{"compound": "NbNi", "space_group": "P21/m", "system": "on the lattice of MoNi", "method": "GGA-PBEsol", "mean distance to the nearest neighbour [Å]": 2.496, "mean distance from the Nb site to its 14 nearest neighbours [Å]": 2.753}
{"compound": "tetragonal AlPS4 (aluminium thiophosphate)", "space_group": "I-4, tetragonal", "system": "(001) in-plane biaxial strain of -3%, no out-of-plane cell relaxation", "method": "r²SCAN", "mean distance to the nearest neighbour [Å]": 2.077, "shortest distance from P to its first shell of neighbours [Å]": 2.041, "longest distance from P to its first shell of neighbours [Å]": 2.041}
{"compound": "orthorhombic Hf2Sn", "space_group": "Cmmm, orthorhombic", "system": "(100) in-plane biaxial strain of +2%, no out-of-plane cell relaxation", "method": "r²SCAN", "mean distance to the nearest neighbour [Å]": 3.054, "shortest distance from Hf to its first shell of neighbours [Å]": 3.048, "longest distance from Hf to its first shell of neighbours [Å]": 3.344}
{"compound": "tetragonal perovskite lead titanium oxide", "system": "(110) in-plane biaxial strain of +4.5%, no out-of-plane cell relaxation", "method": "r²SCAN", "mean distance to the nearest neighbour [Å]": 2.002, "shortest distance from Pb to its first shell of neighbours [Å]": 2.487, "longest distance from Pb to its first shell of neighbours [Å]": 2.983}
{"compound": "Rb2TeI6", "space_group": "Fm-3m", "system": "on the lattice of Cs2TeI6", "method": "r²SCAN", "mean distance to the nearest neighbour [Å]": 3.235, "mean distance from the Rb site to its 12 nearest neighbours [Å]": 4.207}
{"compound": "B27 titanium monosilicide", "system": "(001) in-plane biaxial strain of +1%, no out-of-plane cell relaxation", "method": "r²SCAN", "mean distance to the nearest neighbour [Å]": 2.488, "shortest distance from Ti to its first shell of neighbours [Å]": 2.571, "longest distance from Ti to its first shell of neighbours [Å]": 2.767}
{"compound": "monoclinic Zn2Sn2As3Sb", "space_group": "C2, monoclinic", "system": "(001) in-plane biaxial strain of -2.4%, no out-of-plane cell relaxation", "method": "r²SCAN", "mean distance to the nearest neighbour [Å]": 2.485, "shortest distance from Zn to its first shell of neighbours [Å]": 2.426, "longest distance from Zn to its first shell of neighbours [Å]": 2.576}
{"compound": "Ca2TeI2", "space_group": "R-3m", "system": "on the lattice of Sr2TeI2", "method": "r²SCAN+rVV10", "mean distance to the nearest neighbour [Å]": 3.209, "mean distance from the Ca site to its 6 nearest neighbours [Å]": 3.230}
{"compound": "MgHg4O5", "space_group": "I4/m", "system": "on the lattice of MgCd4O5", "method": "r²SCAN", "mean distance to the nearest neighbour [Å]": 2.138, "mean distance from the Hg site to its 6 nearest neighbours [Å]": 2.370}
{"compound": "tetragonal AuBiO4", "space_group": "I-4, tetragonal", "method": "r²SCAN", "remark": "doubtful: two programs disagree under PBEsol", "mean distance to the nearest neighbour [Å]": 1.992, "mean distance from the Bi site to its 4 nearest neighbours [Å]": 2.059}
{"compound": "tetragonal CaGeO", "space_group": "P4/nmm, tetragonal", "system": "at the lattice parameters of CaGeN", "method": "r²SCAN", "mean distance to the nearest neighbour [Å]": 2.150, "mean distance from the O site to its first shell of neighbours [Å]": 2.136}
{"compound": "hexagonal LaCoZn", "space_group": "P-6m2, hexagonal", "system": "at the lattice parameters of LaIrZn", "method": "r²SCAN", "mean distance to the nearest neighbour [Å]": 2.741, "mean distance from the Co site to its 3 nearest neighbours [Å]": 2.501}
{"compound": "tetragonal zircon bismuth orthovanadate", "system": "[001] axis strained by +4.5%, remaining dimensions unchanged", "method": "r²SCAN", "mean distance to the nearest neighbour [Å]": 1.842, "shortest distance from Bi to its first shell of neighbours [Å]": 2.399, "longest distance from Bi to its first shell of neighbours [Å]": 2.618}
{"compound": "LiZnAs", "space_group": "F-43m", "system": "on the lattice of LiZnP", "method": "r²SCAN", "mean distance to the nearest neighbour [Å]": 2.469, "mean distance from the As site to its 8 nearest neighbours [Å]": 2.469}
{"compound": "Sb2OSeS", "space_group": "P1", "method": "HSE", "mean distance to the nearest neighbour [Å]": 2.302, "mean distance from the Sb site to its first shell of neighbours [Å]": 2.389}
{"compound": "NbZrAg", "space_group": "I4mm", "system": "on the lattice of HfZrAg", "method": "r²SCAN", "mean distance to the nearest neighbour [Å]": 2.987, "mean distance from the Nb site to its 12 nearest neighbours [Å]": 3.085}